Simulation summary

## bare a-Al2O3
PBEsol ΔSCF on r2SCAN+rVV10 geometries results
remark: one small patch, and a learned potential made the glass; its calibration, in a metal, may not carry over
EB(Al 2p3/2) (interior site ~4 Å deep, E_vac = 0, calibrated to one experimental line): 79.77 eV

## pristine AlN (10-10) facet, surface Al atom (bonded to 3 N, and to O of the adsorbate; 0.1 Å above the adsorbate-free surface's top heavy atom; one of 2 alike) beside reacted H2O2 (split into O2 (on Al) and 2 × H (on N)), coverage = 1.08/nm2
HSE06 ΔSCF on r2SCAN+rVV10 geometries results
remark: its lab check passed, but had no case like this; its calibration, in a metal, may not carry over; other products may be lower
BE(Al 2p3/2) relative to E_vac of the surface prior to adsorption (single-line experimental calibration): 77.70 eV

## pristine RuAl (110) facet, surface Al atom (bonded to 6 Ru and 4 Al, and to Ga of the adsorbate; 0.1 Å below the adsorbate-free surface's top heavy atom) beside intact adsorbed GaMe3, coverage = 1.00/nm2
RPBE ΔSCF on r2SCAN+rVV10 geometries results
remark: its lab check passed, but had no case like this; its calibration, in a metal, may not carry over; at best metastable, as a reacted form is lower
binding energy of the Al 2p3/2 photoemission line (zero at the Fermi level, calibrated using one measured line): 71.87 eV